Simulation summary

At the DFT-r2SCAN level, ordered Te-for-W substitution (1 per 16 W sites) in W (Im-3m) (charge-neutral W$_{15}$Te cell with Pm-3m symmetry, uniaxial tensile loading along [100], all other stress components relaxed to zero) shows a true tensile stress (at 15% tensile strain) of 24.8 GPa, a true tensile stress (at 16.2% tensile strain) of 24.5 GPa and a true tensile stress (at 17.5% tensile strain) of 23.5 GPa.